Calculated properties

BaCu2Te2 (I4/mmm) was studied in DFT-HSE06, where its calculated smallest direct gap equals 0.77 eV.

Within DFT-r2SCAN, InP: InP with 1 P, 1 Si, 1 Zn and 1 H added, and 2 In removed, structure 4a8391 is found to have a total energy change from the initial state of -0.65 eV.

Within DFT-HSE06, LiMgCl3 (C2/m) is found to have a calculated smallest direct gap of 6.81 eV.

Within DFT-HSE06, alpha-Zn2V2O7 is found to have a calculated smallest direct gap of 4.14 eV.

AuVS2 (P-6m2) was studied in DFT-PBE, where its formation energy per atom equals -0.72 eV per atom.

Within r²SCAN+rVV10, Rb2PtCl4 (P4/mmm) is found to have a magnetization M of 0.00 Bohr magnetons per atom.

Within r²SCAN with broken-symmetry determinants, OV (q = 0) in zinc-blende SiC with Ge in three cap positions and strain components (+1%, +1%, +1.2%) is found to have an energy of the spin-zero state above the triplet of 0.20 eV.

Within r²SCAN, with faces that PET-OMat relaxed and DFT didn't, B2 LiMg (face: (1 0 0)) is found to have a nanoparticle formation energy at a size of 5 nm, from slabs relaxed only with a machine-learned interatomic potential of 0.045 eV per atom.

Within DFT-r2SCAN, CuS (R-3m) is found to have a calculated Eg of 0.00 eV.

Ba2EuAu2 (P-3m1) was studied in DFT-PBE, where its formation energy per atom equals -0.61 eV per atom.

Within r²SCAN+rVV10, LiTl2BO3 (R3) is found to have a formation energy per atom of -1.76 eV per atom.

chalcopyrite CuAlS2 was studied in DFT-HSE06, where its formation energy per atom equals -0.99 eV per atom.

ThIr4B4 (P4_2/n) was studied in DFT-r2SCAN, where its cell volume per atom equals 13.1 A^3/atom.

BeSiN2 (Pna2_1) was studied in DFT-r2SCAN, where its E_compound − E_competing phases equals 26 meV per atom.

BaCaRuSi (P4/nmm) was studied in r²SCAN+rVV10, where its formation energy per atom equals -0.48 eV per atom.

NdOS (Cmce) was studied in DFT-r2SCAN, where its ⟨γ⟩_Wulff equals 0.82 J/m2, its percentage area of the main crystallographic form in the equilibrium habit equals 63 %, its Wulff shape flatness equals 1.39, its elongation of the equilibrium morphology equals 1, its equilibrium morphology sphericity equals 0.90 and its formation energy ΔEf for a 5 nm crystallite equals -2.683 eV per atom.

Within r²SCAN+rVV10, Cs2PdPt2S4 (Cmcm) is found to have a mass per unit volume of 6.30 g/cm³, an E_compound − E_competing phases of -5 meV per atom and a cohesive energy per atom of 4.28 eV per atom.

Within r²SCAN+rVV10, the (001) surface plane of Zr2Br6Cl (C2/m) (against: TiO2) is found to have a depth of the valence band maximum below the vacuum level in semilocal DFT of 5.10 eV and a χ (semilocal DFT) of 4.58 eV.

Within r²SCAN+rVV10, In2SiSe3 (P-1) is found to have a magnetization M of 0.00 Bohr magnetons per atom.

CeZrSb (I4/mmm) was studied in r²SCAN+rVV10, where its cell volume per atom equals 27.2 A^3/atom.

Within DFT-r2SCAN, cubic CaIn2S4 is found to have a formation energy per atom of -1.19 eV per atom.

Within r²SCAN-D4, Zr in STF-type silica with 0 Ge is found to have a BE of H2O of 96.7 kJ/mol, a BE of CH3CN of 119 kJ/mol, a volumetric mass density of 1.78 g/cm³ and a PLD of 4.7 Å.

The (100) surface plane of PtS6Cl2 (P2_1/c) was studied in band alignment in G0W0 (on r²SCAN's bands), where its ionisation potential of the most stable crystal face from one-shot GW equals 7.62 eV and its G0W0 electron affinity equals 4.42 eV.

Within r²SCAN+rVV10, BaP (Fm-3m) is found to have a cell volume per atom of 35.3 A^3/atom.